Computed values

r²SCAN+U+rVV10 predicts that manganese(I) chloride (Cmcm) has a formation energy from the elements of -0.87 eV atom⁻¹.